Q: What does PBEsol give for the (101) surface of PdAuAl4 [P4/mmm] (10.3 Å film)?
A: The work function Φ is 4.13 eV.

Task: estimate the HSE12s result for substitutional Nb on the Mo site (site 3 of 3) in WMo₃S₂Te₆ [No. 6] (on 1 of 6 sublattice sites).
Answer: N(E) within ~0.4 eV of EF 0.198 states/eV per atom